Calculations on an O atom (bonded to 3 Ga; 3.97 Å from the defect) at interstitial H (charge -1; as H on metal; nearest metals Ga at 1.6 Å, Ga at 1.8 Å, Zn at 2.8 Å, Ga at 3.1 Å and In at 3.2 Å) in amorphous InGaZnO_x (In/Ga/Zn molar ratio 1/4/1) with r2SCAN (remark: such values missed their lab check; a learned potential made the glass; usually not the lowest form at this charge) yield a C_Q(¹⁷O) of 6.35 MHz and a η<sub>Q</sub> of 0.10.

Calculations on one impact of a neutral 5 eV F atom on bare Cu(111) (incident along the normal, on a line that passes 0.71 Å from Cu at the top and 1.90 Å from Cu at the top, slab at 0 K, at the moment of the greatest force on the projectile) with RPBE on r2SCAN geometries (remark: not checked against measurements; one trajectory, not a mean) yield a potential energy with respect to the substrate at rest and the projectile at infinite separation of 2.38 eV.

With HSE06-D3(BJ)//r2SCAN+rVV10, we obtain for the reaction O-H* + O-SnMe(NMe2)2* → (O)2SnMe(NMe2)* + HNMe2 (later ligand exchange; following O-H* + SnMe(NMe2)3 → O-SnMe(NMe2)2* + HNMe2; the grafted Sn is bonded to one O and one OH of the surface) on hydroxylated rutile SnO<sub>2</sub> (110) surface with terminal and bridging OH densities of 4.7 and 4.7 nm⁻² respectively (surface supercell of 1.29 nm²) (remark: not checked against measurements; other bonds change too; sensitive to the slab's thickness) a reaction energy including product desorption of 0.74 eV, a ΔE<sub>rxn</sub> (adsorbed products, before desorption) of -0.03 eV and an energy required to desorb the gaseous product of 0.78 eV.

With ωB97X-D3(BJ), we obtain for the transition state of the gas-phase oxidative addition RhH(PF3)3 + H2O → RhH2(OH)(PF3)3 (singlet path) an O···H separation in the bond undergoing cleavage of 1.52 Å, a Mayer bond order for the O-H bond being cleaved of 0.26, an incipient Rh–O bond distance of 2.13 Å, a Mayer bond order of the forming Rh-O bond of 0.63, an incipient Rh–H bond distance of 1.59 Å and a Mayer bond order of the forming Rh-H bond of 0.66.

Calculations on an O atom (neighbours Ga at 1.82 Å (which has 4 O), In at 2.15 Å (6 O), In at 2.36 Å (6 O)) in amorphous InGaZnO_x (In/Ga/Zn molar ratio 3/2/1) (melt-quench model no. 7, without defects, 1 eV smearing, energy calibration from the experimental ZnO peak position) with r2SCAN with a full core hole (remark: not checked against measurements; a learned potential made the glass) yield a maximum cross-section σ<sub>max</sub> of the 1st of 3 O K-edge absorption peaks of 1.25 Mb, an O K-edge XAS peak cross-section (peak 2 of 3) of 0.62 Mb and an oxygen K-edge X-ray absorption cross section at peak 3 of 3 of 0.57 Mb.

With rev-vdW-DF2, we obtain for Ru(CO)<sub>5</sub>* dissociation to Ru(CO)<sub>4</sub>* and CO* on the Al-terminated RuAl(100) surface at a precoverage of 16.1 H nm⁻² (A = 1.61 nm²) (remark: this method missed its lab check on clean surfaces' barriers; any barrier to entering the layer is left out) a transition-state energy relative to the gas-phase reactant of -1.98 eV.

With RPBE ΔSCF on r2SCAN+rVV10 geometries, we obtain for an Al atom (in C4H10Al; bonded to 2 C, and to N and Ti of the surface) of the adsorbed product of the step AlEt3 → AlEt2* + Et* on bare TiN(100) surface (coverage = 0.86/nm2) (remark: its lab check passed, but had no case like this; its calibration, in a metal, may not carry over; the product may have lower forms) an Al 2p3/2 binding energy (referenced to the Fermi level, calibrated to one measured line) of 72.49 eV.

With r2SCAN+rVV10, we obtain for a freestanding (111)-oriented HfO<sub>2</sub> thin film 10 cation layers thick, cut from the ferroelectric orthorhombic Pca2_1 phase (polar axis [001], positive face: F⁻ added, negative face: O → F, 1 each per 45 Å²) (remark: not checked against measurements) a cation interlayer distance d_7,8, counted from the positive polar face of 2.938 Å, a cation interlayer distance d_8,9, counted from the positive polar face of 2.944 Å and a cation interlayer distance d_9,10, counted from the positive polar face of 2.927 Å.

Calculations on a cobalt-on-yttrium substitution (Co<sub>Y</sub>) in cubic Y<sub>2</sub>O<sub>3</sub> (space group Ia-3) (6-fold O-coordinated Y site, mean distance 2.28 Å, total magnetic moment 5 μB for q = +3 and 6 μB for q = +2) with HISS (remark: the same atoms are lower as another defect; may be a broken-symmetry spin state; the spin is unsure; the host itself traps this carrier about as well; this method missed its lab check) yield a (3+/2+) CTL above the VBM of 0.83 eV and a (3+/2+) CTL below the CBM of 5.59 eV.

Calculations on Y migration by the vacancy mechanism in IrO2 (space group P42/mnm) (on Ir's site, paired with a vacancy of Ir) with r2SCAN (remark: not checked against measurements; a structure wasn't relaxed in its final electronic state) yield a vacancy–solute binding energy, positive for attraction of 0.38 eV.

With rev-vdW-DF2//r2SCAN+rVV10, we obtain for Ge(100)-(2×1) slab, one OH plus one H per dimer, every OH on the same row side, after F substitution of 1.6 OH per square nanometre (cell area 1.28 nm²) (remark: r2SCAN+rVV10 missed its lab check on level shifts) a ΔV<sub>vac</sub> relative to the unmodified surface, referenced to the bulk-like potential in the slab interior of 0.52 eV.

With LAK + defect scattering theory, we obtain for a vacancy–hydrogen defect pair (v<sub>Ta</sub>–H<sub>i</sub>) in TaSi<sub>2</sub> (space group P6<sub>2</sub>22) (remark: not checked against measurements) a Δρ<sub>0</sub>,avg/c in the dilute limit of 63.2 μΩ cm per at.%.

With r2SCAN+rVV10, we obtain for a monolayer of ZrS<sub>2</sub> atop a polar In<sub>2</sub>Te<sub>3</sub> monolayer isostructural with α-In<sub>2</sub>Se<sub>3</sub> (commensurate 2×2/√3×√3 heterobilayer, twist angle 30°, strain applied to the polar layer, whose dipole points away from ZrS<sub>2</sub> on its 6-fold coordinated face) (remark: not checked against measurements) an interlayer binding energy E<sub>b</sub> of 13.56 meV/Å^2, an interlayer separation measured between the facing planes of atoms of 3.440 Å, a change in electrostatic potential from the vacuum below to the vacuum above of -1.175 V and a net electron transfer from the polar layer into ZrS<sub>2</sub> of 4.32 ×10¹² cm⁻².

Calculations on an In atom (bonded to 6 O at 2.06 to 2.34 Å) (the higher in coupling of 2 such) in glassy In<sub>2</sub>O<sub>3</sub> (quenched sample no. 6, free of defects) with HSE06 on r2SCAN geometries (remark: such values missed their lab check, which had only other elements; a learned potential made the glass) yield a C_Q (e²qQ/h) of ¹¹⁵In of 191 MHz.

Calculations on the gas-phase abstraction Ir(EtCp)(CO)2 + H → Ir(cyclo[C(CH2CH2)CHCHCHCH])(CO)2 + H2 with transition-state theory with Eckart tunneling on PBE0-D3(BJ)//ωB97X-D3(BJ) (remark: not checked against measurements) yield a log₁₀[k<sub>∞</sub>(100 °C)/(cm³ molec⁻¹ s⁻¹)] of -14.5, a log₁₀[k<sub>∞</sub>(200 °C)/(cm³ molec⁻¹ s⁻¹)] of -13.8, a log₁₀[k<sub>∞</sub>(300 °C)/(cm³ molec⁻¹ s⁻¹)] of -13.3 and a log₁₀[k<sub>∞</sub>(400 °C)/(cm³ molec⁻¹ s⁻¹)] of -12.9.

With finite-field PBEsol, we obtain for those unreacted O-H bonds that were held in place (14 per cell) around the step O-SiMe3* + ZnEt2 → O-ZnEt* + SiMe3Et (earlier: SiMe3(NMe2) binds at O-H and loses NMe2 as HNMe2) on hydroxylated α-Al<sub>2</sub>O<sub>3</sub>(0001) (15.3 bridging OH/nm²) (simulation cell of 1.4 nm²) (remark: not checked against measurements; another conformer than in r2SCAN+rVV10; each bond is taken as a local mode) a total infrared stretching intensity before the reaction step, polarised perpendicular to the surface of 66 km/mol.

With r2SCAN ΔSCF on r2SCAN+rVV10 geometries, we obtain for a surface Al atom (bonded to 6 Al, and to 2 Co of the adsorbate; 0.7 Å above the adsorbate-free surface's top heavy atom) beside the adsorbed product of the step CCTBA → CO* + C11H10Co2O5* (CCTBA dissociates at its Co-C bond) on clean Al(111) (coverage = 0.91/nm2) (remark: its lab check passed, but had no case like this; the product may have lower forms) an Al 2p3/2 binding energy (referenced to the Fermi level, calibrated to one measured line) of 72.93 eV, a ΔBE(Al 2p3/2) vs. the substrate peak of 0.28 eV, a ΔBE_initial(Al 2p3/2) vs. substrate peak of 0.40 eV and a relaxation contribution to the Al 2p3/2 chemical shift with respect to the substrate peak of -0.12 eV.

With r2SCAN, we obtain for a chlorine-on-oxygen substitution (Cl<sub>O</sub>) in cuprite Cu<sub>2</sub>O (spin magnetic moments of 0 and 1 μB in charge states +1 and 0, respectively) (remark: it has rearranged away from the named sites; one charge is never the lowest (negative U); one charge would lose its carrier to a band; this method missed its lab check) a (+/0) CTL above the VBM of -0.01 eV and a donor ionization energy (+/0) of 0.80 eV.

Calculations on a magnesium–calcium defect pair (Mg<sub>Al</sub>–Ca<sub>Al</sub>) in wurtzite AlN (space group P6<sub>3</sub>mc) (charge -1, spin 1/2, about Cs symmetry, nucleus: Al with 4 N at 1.87 to 1.90 Å, 4.5 Å from the atom with the most spin, mean of 2 alike) with r2SCAN on HSE06 geometries yield an e²qQ/h of ²⁷Al of 2.29 MHz and a spin-up minus spin-down electron count in the atom's Voronoi cell of 0.005 electrons.

With binary-encounter-Bethe (BEB) theory on G0W0 levels//ωB97X-D3(BJ), we obtain for gaseous TiEtCl2 (name: dichloro(ethyl)titanium) (remark: not checked against measurements) an electron collisional ionisation rate coefficient in a Maxwellian plasma with kT_e = 2 eV of 4.4e-16 m³/s, an electron collisional ionisation rate coefficient in a Maxwellian plasma with kT_e = 3 eV of 3.6e-15 m³/s, an electron collisional ionisation rate coefficient in a Maxwellian plasma with kT_e = 5 eV of 2.4e-14 m³/s and an electron collisional ionisation rate coefficient in a Maxwellian plasma with kT_e = 10 eV of 1.2e-13 m³/s.

With r2SCAN, we obtain for a Zn atom (bonded to 4 O; 3.45 Å from the defect) at an O vacancy holding one H (charge +1; as H on metal; the missing O was bonded to 1 In and 2 Zn; nearest metals Zn at 1.7 Å, Zn at 1.9 Å, In at 2.2 Å, Zn at 3.3 Å and Zn at 3.5 Å) in amorphous InZnO_x (In/Zn = 1/1) (remark: such values missed their lab check; a learned potential made the glass) a ⁶⁷Zn quadrupole coupling C_Q (eQV_zz/h) of 26.0 MHz and a η<sub>Q</sub> of 0.71.

Calculations on an Al atom (bonded to 4 O at 1.74 to 1.85 Å; 3.2 Å from the defect's centre; 1.0 Å into the amorphous Al2O3 from the interface) at an O vacancy with added H (charge +3; 0.4 Å into the amorphous InGaZnO4 from the interface) in a stack of a-Al<sub>2</sub>O<sub>3</sub> on a-InGaZnO<sub>4</sub> with PBEsol ΔSCF on HSE06 geometries (remark: atoms' shifts narrowly missed their lab check; one small model of the interface; includes a wider rearrangement of the stack; an unsure alignment; atoms move off their sites; the passivant doesn't stay bonded at the defect; the frozen core made Al's shifts 12% off in test molecules) yield an aluminum 2p binding energy minus its average over the interior of the amorphous Al<sub>2</sub>O<sub>3</sub> lacking the defect of 1.27 eV, an initial-state contribution to the Al 2p core-level shift relative to the mean line position inside defect-free amorphous Al<sub>2</sub>O<sub>3</sub> of 1.38 eV and a total minus initial-state Al 2p BE shift, both measured from the mean line inside the amorphous Al<sub>2</sub>O<sub>3</sub> with the defect absent of -0.11 eV.

Calculations on gaseous Te(OH)(OtBu)⁻ (doublet, anion of: (tert-butoxo)(hydroxo)tellurium) with ωB97X-D3(BJ) yield a shortest central atom–ligand distance d(Te–O) of 2.137 Å, a max. central atom-ligand distance d(Te-O) of 2.170 Å and an O–Te–O valence angle of 170 °.

With PBEsol, we obtain for 4-atom tin cluster on the (111) surface of iridium (no chemical reaction with the support) (remark: the same calculation in r2SCAN+rVV10 missed its lab check) a relative energy of the upright or heaped isomer with respect to the flat-lying isomer of 1.88 eV.

With binary-encounter-Bethe (BEB) theory on G0W0 levels//ωB97X-D3(BJ), we obtain for gaseous HfMeF3 (name: trifluoro(methyl)hafnium) (remark: not checked against measurements) a peak electron-impact total ionization cross section (TICS) of 10.3 Å² and an energy of the electron-impact ionisation cross-section maximum of 96 eV.

With r2SCAN with a full core hole, we obtain for an O atom (neighbours Ga at 1.88 Å (which has 4 O), Ga at 1.96 Å (5 O), In at 2.20 Å (5 O), Zn at 2.37 Å (5 O)) in amorphous InGaZnO_x (In/Ga/Zn molar ratio 1/3/2) (melt-quench model no. 5, without defects, 1 eV smearing, energy calibration from the experimental ZnO peak position) (remark: not checked against measurements; a learned potential made the glass) a maximum cross-section σ<sub>max</sub> of the 1st of 3 O K-edge absorption peaks of 1.12 Mb, an O K-edge XAS peak cross-section (peak 2 of 3) of 0.84 Mb and an oxygen K-edge X-ray absorption cross section at peak 3 of 3 of 0.75 Mb.

With r2SCAN, we obtain for gold diffusion via vacancies in NbB<sub>2</sub> (space group P6/mmm) (replacing niobium, with a niobium-site vacancy as its partner) a Bader atomic charge of gold in the transition-state configuration of -0.50 e, a local magnetic moment on Au in the transition state of 0.01 μB, a relaxation volume at the saddle point of 10.0 Å^3 and a closest Au-B contact in the saddle-point configuration of 2.10 Å.

Calculations on an interstitial chromium atom (Cr<sub>i</sub>) in zincblende Ge<sub>0.5</sub>Si<sub>0.5</sub> (ordered model, q = +1, spin moment 5 μ<sub>B</sub>, without phonon-carrier scattering, n<sub>def</sub> = 1×10²⁰ cm⁻³) with PBEsol (partly with r2SCAN force constants) + T-matrix and Boltzmann transport (remark: the same calculation in r2SCAN missed its lab check on dopants that give free carriers; leaves out scattering by the defect's spin or reorientation; the real, disordered material conducts heat much less well) yield a κ<sub>ph</sub> at 300 K for a 20 nm phonon-boundary scattering length of 7.66 W m⁻¹ K⁻¹, a κ<sub>ph</sub> at 300 K for a 100 nm phonon-boundary scattering length of 16.0 W m⁻¹ K⁻¹ and a κ<sub>ph</sub> at 300 K for a 1000 nm phonon-boundary scattering length of 29.8 W m⁻¹ K⁻¹.

With r2SCAN+rVV10, we obtain for a shorted capacitor of polar (Pca21) Hf0.5Zr0.5O2 (001) between N-ended TiN(111) electrodes (6 cation planes thick, ordered alloy, rock-salt TiN strained to fit the film, abrupt single-domain model, polarization counted from cubic fluorite, planes counted from the interface that the polarization points away from) (remark: not checked against measurements; an electrode reconstructed) a local cation–anion polar displacement normal to the interface at cation plane 2 of 0.37 Å, a local cation–anion polar displacement normal to the interface at cation plane 3 of 0.38 Å, a local cation–anion polar displacement normal to the interface at cation plane 4 of 0.40 Å and a local cation–anion polar displacement normal to the interface at cation plane 5 of 0.41 Å.

Calculations on the reaction Hf(SCH3)* + F* + CH3SH(g) → Hf(SCH3)2* + HF(g) at a top Hf atom (originally bonded to 6 F; already out on the surface, 6.3 Å from its lattice site) on F-terminated m-HfO<sub>2</sub>(-111) (18.3 F nm⁻²) (surface: rebuilt, cell area: 1.31 nm²) with rev-vdW-DF2//r2SCAN+rVV10 (remark: not checked against measurements; includes a rearrangement of the surface; the surface has many rebuilt forms, and lower ones may exist; the surface is metastable, as it has a lower form) yield a ΔE<sub>rxn</sub> for the ligand-uptake step of -0.11 eV.

With RPBE//rev-vdW-DF2, we obtain for cleavage of ZrI<sub>2</sub>* into ZrI* + I* on a D0₂₃ ZrAl<sub>3</sub>(110) slab terminated by Al (remark: this method puts whole depositions too far uphill) a ΔE<sub>r</sub> (each adsorbed species calculated separately) of -0.04 eV.

With r2SCAN, we obtain for an O atom (bonded to 3 Ga at 1.87 to 2.01 Å) in amorphous InGaO_x (In/Ga = 1/1) (quenched sample no. 7, free of defects) (remark: such values missed their lab check; a learned potential made the glass) a C_Q(¹⁷O) of 5.05 MHz and a η<sub>Q</sub> of 0.30.